Computed values

crystal  case  theory  remark  result
amorphous In-Ga oxide (In:Ga = 3:1)  O atom (bonded to 2 In and 1 Ga; to 2 In and 2 Ga without the defect; 2.46 Å from the defect) at an O vacancy holding one H (charge +1; as H on metal; the missing O was bonded to 3 In and 1 Ga; nearest metals Ga at 1.8 Å, In at 2.3 Å, In at 2.4 Å, In at 2.8 Å and In at 3.7 Å)  r²SCAN  such values missed their lab check; a learned potential made the glass  C_Q(¹⁷O) 5.47 MHz; quadrupole asymmetry parameter η 0.46
trigonal lithium niobate  Ni interstitial (Niᵢ)  G0W0 from r2SCAN + r2SCAN relaxation energies  a lower state may be missing; less sure for a partly filled d or f shell; a charge may not be stable; the host's gap is unsure; not converged with the cell's size; not checked against measurements  transition level ε(+/0) measured from the VBM 4.27 eV
the sixth intermediate in the aqueous cleavage of the Si-N bond of Si(NHSiH3)F2-NHSiH3 (a cluster model of silicon nitride) by water (helped by H3PO4)  3 further explicit waters, etchant at 1 mol/L, associative path; at this point: adduct  ωB97M-V/SMD//B3LYP-D4  -  Wiberg bond index of the Si–N bond to the leaving group 0.48; intrinsic atomic orbital (IAO) charge on the Si center 1.93 e; IAO charge on the leaving N -0.93 e; bond order (Wiberg) of the new Si–O linkage 0.79
hafnon (hafnium silicate)  defect pair of a Si vacancy and the H interstitial (V_Si–Hᵢ), q = -3, point group C1, approximately Cs  RPBE at r2SCAN's lattice  -  d(H–O) at the defect 0.996 Å; H···A distance (A = nearest acceptor faced by the defect H, here O) 1.794 Å
unsupported 4-cation-layer HfO₂ (001) slab cleaved from the antipolar Pbca phase  hkl relative to a 10.0 Å × 5.2 Å × 5.0 Å cell, unpassivated  one-shot HSE06 on r2SCAN+rVV10 orbitals and geometries  this method missed its lab check; the k-mesh can miss a band edge  ionisation potential from the bulk valence band maximum averaged over the two faces 7.52 eV
the gas-phase dissociative ionization e⁻ + MoO2FCl → MoO2F + Cl⁺ + 2 e⁻  -  B2GP-PLYP-D3(BJ)//ωB97X-D3(BJ)  not checked against measurements  thermochemical threshold at 0 K 17.27 eV
α-cristobalite SiO2(101) with 4.9 single silanols per nm²  N atom (in C12H33N4Ti; bonded to 2 C and Ti; N-C 1.45 to 1.46 Å, N-Ti 1.98 Å) of reacted Ti(NEtMe)4 (turned into C12H33N4Ti (with H from the slab, on O)), coverage 0.61 per nm²  r2SCAN on r2SCAN+rVV10 geometries  other products may be lower  net Bader charge of the nitrogen atom in the ground state -1.21 e; Bader charge on core-ionised N, counting the hole's positive charge -1.18 e; Bader electrons gained by the adsorbate upon core-hole creation (overestimates the charge transfer) 0.13
amorphous 2:3:1 indium-gallium-zinc oxide  O atom (neighbours Ga at 1.85 Å (which has 4 O), Zn at 1.92 Å (4 O), In at 2.08 Å (4 O); 3.16 Å from the defect) at an O vacancy holding one H (charge 0; as H on metal; the missing O was bonded to 1 In and 2 Ga; nearest metals Ga at 1.9 Å, In at 1.9 Å, Ga at 2.1 Å, Ga at 3.1 Å and Ga at 3.6 Å)  r²SCAN  a learned potential made the glass; this form is never the stable one in HSE06  spin-up minus spin-down s-electron count in the atomic PAW sphere 0.006 electrons; on-site p spin magnetisation within the PAW radius 0.044 electrons
pristine (001) facet of C54-type TiSi₂  O atom (bonded to Mo, and to Si and Ti of the surface) of intact adsorbed MoO2Cl2, surface coverage 0.64 nm⁻²  RPBE ΔSCF on r2SCAN+rVV10 geometries  its lab check passed, but had no case like this; the thin slab distorts; the surface is metastable, as it has a lower form; partly dissociated, with a bond stretched by over 18%; at best metastable, as a reacted form is lower  binding energy Eb of the oxygen 1s level with respect to the Fermi energy after calibration to one experimental line 530.03 eV
(NH₂ + H)/Si(100)-(2×1) (1 NH₂ and 1 H per dimer, all NH₂ on the same side of the row)  reaction Si-H* + SiMe3(NMe2) → Si-SiMe3* + HNMe2 (SiMe3(NMe2) = (dimethylamino)trimethylsilane), slab cell with a surface area of 1.18 nm²  ωB97M-V//r2SCAN+rVV10  not checked against measurements  reaction energy from the separated reactants to the adsorbed products -0.29 eV; reaction energy to the fully separated products, referenced to the separated reactants 0.10 eV; energy required to desorb the gaseous product 0.39 eV
3-layer stack of BN in Ab Bc Ab stacking  stacking listed bottom to top, anions in uppercase  rev-vdW-DF2 with spin-orbit coupling  not checked against measurements  atom-averaged electrostatic potential of layer 2 minus that of layer 1 (counting from the bottom) 155.0 mV; atom-averaged electrostatic potential of layer 3 minus that of layer 2 (counting from the bottom) -155.0 mV
a-In-Ga-O (cation ratio In:Ga = 1:5)  Ga atom (neighbours O at 1.85, 1.89 and 1.90 Å; H at 1.66 Å; nearest metal Ga at 2.75 Å; 1.66 Å from the defect) at an O vacancy holding one H (charge 0; as H on metal; the missing O was bonded to 3 Ga; nearest metals Ga at 1.8 Å, Ga at 1.9 Å, Ga at 2.2 Å, Ga at 3.3 Å and In at 3.9 Å)  HSE06 on r2SCAN geometries  not checked against measurements; a learned potential made the glass; the structure isn't a minimum in HSE06; this method's Ga and In couplings were 30 to 70% too small in two measured radicals; the isotropic part lacks core polarization; this form is never the stable one in HSE06  Ga-69 isotropic HFCC 206 MHz; smallest-magnitude principal value of the ⁶⁹Ga hyperfine tensor 190 MHz; intermediate-magnitude principal value of the ⁶⁹Ga hyperfine tensor 192 MHz; principal value of A(⁶⁹Ga) with the largest magnitude 236 MHz